Computed values

PET-OMat-S (machine-learned potential) run on NbMo₂N₃ [P6̄m2], +0.5% biaxial strain in the (10-10) plane finished: volume = 10 Å3/atom
SevenNet-0 (machine-learned potential) run on InLiO [P4₂22] finished: volume = 17 Å3/atom
PBE+D3(BJ) run on WSSe [P6̄m2], +3% biaxial strain in the (0001) plane finished: volume = 19 Å3/atom
PET-OMat-S (machine-learned potential) run on Ag₂Cd [Immm], -1.2% biaxial strain in the (001) plane finished: volume = 19 Å3/atom
PET-MAD-S 1.6+D3(BJ) (machine-learned potential) run on SnSiGe₂ [P3m1] finished: volume = 25 Å3/atom
PET-OMat-S (machine-learned potential) run on Fe2PtPd [Cmmm], at 6 GPa finished: volume = 13 Å3/atom
PET-OMat-S (machine-learned potential) run on ScMnCo [Imma] (remark: not the ground state) finished: volume = 14 Å3/atom
DFT (PBEsol) run on Hg2MgZn3Se6 [P1], P1 order with 50% unlike pairs finished: volume = 25 Å3/atom
DFT (PBEsol) run on Na₂Si₂Se₅ [Cmcm], -1.5% biaxial strain in the (100) plane finished: volume = 26 Å3/atom
DFT (PBE) run on Ta₂Nb₄C₃ [P3̄m1], +1.5% uniaxial strain along [1-100] finished: volume = 14 Å3/atom
DFT (PBE) run on InCrO₃ [Pna2₁] finished: volume = 11 Å3/atom
PET-MAD-S 1.6 (machine-learned potential) run on GeScSbTe₄ [I4̄m2] finished: volume = 31 Å3/atom
rev-vdW-DF2 run on Mo₅S₄Se₆ [P3̄m1] finished: volume = 19 Å3/atom
EAM (force field) run on Fe₈Co₇Ni [P4/mmm], -3% biaxial strain in the (001) plane finished: volume = 11 Å3/atom
DFT (PBE) run on Ga₃Al₃P₄As₂ [Pmm2], +1% uniaxial strain along [010] finished: volume = 22 Å3/atom
DFT (PBE) run on Mg₄ZnO₅ [Immm] finished: volume = 10 Å3/atom
Tersoff (force field) run on SiGe [I4̄m2] finished: volume = 21 Å3/atom
DFT-LDA run on Al₃As₂Sb [I4̄m2], +1% biaxial strain in the (001) plane finished: volume = 24 Å3/atom
DFT (PBEsol) run on WTi3Si2Ge2 [Pm], -1.2% biaxial strain in the (001) plane finished: volume = 15 Å3/atom
PBE+D3(BJ) run on Nb₂Re₂Se₇Te [Pm], +1.5% biaxial strain in the (001) plane finished: volume = 21 Å3/atom
SevenNet-l3i5+D3(BJ) (machine-learned potential) run on MgZnO₂ [P6̄m2], -1.5% biaxial strain in the (10-10) plane finished: volume = 11 Å3/atom
DFT (PBEsol) run on AgIn [Imma] finished: volume = 20 Å3/atom
DFT (PBE) run on Ca₃Co₂Zn₂P₄ [P3̄m1] finished: volume = 18 Å3/atom
PBEsol+D3(BJ) run on ZnIn2SiO6 [P-6m2] finished: volume = 11 Å3/atom